## monoclinic MgLi2GeO4 (Pc)
r2SCAN results
mean atomic volume: 10.9 A^3/atom